Calculated properties

SO<sub>2</sub> adsorbate on a clean NiAl(110) substrate (associative (non-dissociative) adsorption at 1.08 nm⁻²) was studied in vdW-DF2, where its shortest O-Al bond length between adsorbate and surface equals 1.84 Å.
Within r2SCAN+rVV10, tricarbonyl(2,3-dimethylbutadiene)ruthenium adsorbed on amorphous Al2O3 with 7.2 OH per nm² (coverage 0.90 per nm², intact) (remark: one small patch, and a learned potential made the glass; the surface is metastable, as it has a lower form) is found to have a shortest O-Al bond length between adsorbate and surface of 2.42 Å, a largest adsorption-induced change in Ru-C bond length of 0.028 Å and a largest adsorption-induced change in C-O bond length of 0.012 Å.